DFT results

r2SCAN+rVV10 gives α-CdP2 (110) deposited on tetragonal CuGaS2 (101) a work of separation W_sep of 1.08 J m-2, a shortest nearest-neighbor distance across the interface of 2.27 Å and an interface dipole barrier of -0.512 eV.